Calculated properties

GdMgTl2 (space group Fm-3m) | DFT-LDA | calculated band gap 0.00 eV